Computed values

According to PBEsol, coherently strained Ir on Pd(111) (remark: the same calculation in r2SCAN+rVV10 missed its lab check on wetting) has an energy per atom to add monolayer 1 from the unstrained bulk metal (negative if it wets) of 0.60 eV, an energy per atom to add monolayer 2 from the unstrained bulk metal of -0.10 eV, an energy per atom to add monolayer 3 from the unstrained bulk metal of -0.05 eV, a change in surface energy from the first monolayer, against the bulk metal of 1.47 J/m², a binding energy per atom of the first monolayer against free atoms (positive if bound) of 7.78 eV and an energy per atom to bury the first monolayer under the substrate's top layer of -0.37 eV.
According to RPBE, pseudomorphic Ta on Hf(0001) (remark: the same calculation in r2SCAN+rVV10 missed its lab check on wetting; the slab's magnetism may be an artefact) has an energy per atom to add monolayer 1 from the unstrained bulk metal (negative if it wets) of 0.81 eV, an energy per atom to add monolayer 2 from the unstrained bulk metal of 0.15 eV, an energy per atom to add monolayer 3 from the unstrained bulk metal of 0.29 eV, a change in surface energy from the first monolayer, against the bulk metal of 1.43 J/m², a binding energy per atom of the first monolayer against free atoms (positive if bound) of 6.67 eV and an energy per atom to bury the first monolayer under the substrate's top layer of -0.31 eV.
According to PBEsol, coherently strained Fe on Ir(111) (remark: the same calculation in r2SCAN+rVV10 missed its lab check on wetting) has an energy per atom to add monolayer 1 from the unstrained bulk metal (negative if it wets) of 0.15 eV, a change in surface energy from the first monolayer, against the bulk metal of 0.39 J/m², a binding energy per atom of the first monolayer against free atoms (positive if bound) of 5.50 eV and an energy per atom to bury the first monolayer under the substrate's top layer of -0.40 eV.
At the r²SCAN+rVV10 level, pseudomorphic Re on clean W-terminated WC(0001) (remark: this method missed its lab check on wetting) shows an energy per atom to add monolayer 1 from the unstrained bulk metal (negative if it wets) of 0.48 eV, an energy per atom to add monolayer 2 from the unstrained bulk metal of -0.26 eV, an energy per atom to add monolayer 3 from the unstrained bulk metal of 0.33 eV, a change in surface energy from the first monolayer, against the bulk metal of 1.06 J/m² and a binding energy per atom of the first monolayer against free atoms (positive if bound) of 7.48 eV.
According to PBEsol, pseudomorphic Ru on Ag(110) (remark: the same calculation in r2SCAN+rVV10 missed its lab check on wetting) has an energy per atom to add monolayer 1 from the unstrained bulk metal (negative if it wets) of 2.72 eV, an energy per atom to add monolayer 2 from the unstrained bulk metal of -0.05 eV, a change in surface energy from the first monolayer, against the bulk metal of 3.75 J/m², a binding energy per atom of the first monolayer against free atoms (positive if bound) of 5.05 eV and an energy per atom to bury the first monolayer under the substrate's top layer of -0.66 eV.
At the r²SCAN+rVV10 level, pseudomorphic Au on Re(0001) (remark: this method missed its lab check on wetting) shows an energy per atom to add monolayer 1 from the unstrained bulk metal (negative if it wets) of -0.42 eV, an energy per atom to add monolayer 2 from the unstrained bulk metal of -0.04 eV, an energy per atom to add monolayer 3 from the unstrained bulk metal of 0.02 eV, a change in surface energy from the first monolayer, against the bulk metal of -1.02 J/m², a binding energy per atom of the first monolayer against free atoms (positive if bound) of 4.24 eV and an energy per atom to bury the first monolayer under the substrate's top layer of 1.64 eV.